DFT results

Si(111)(2×2) + 11.7 F/nm², adsorbed on the bare adatom–rest-atom surface, 1.53 nm² surface cell by r2SCAN+rVV10 (remark: a rebuilt layer, which a real surface needn't reach; from a provisional projection) → mean ICOHP of the intact back bonds to Si before the modification (surface Si bonded to 1 F of the added atoms) -5.18 eV, mean ICOHP of the intact back bonds to Si after the modification (surface Si bonded to 1 F of the added atoms) -5.69 eV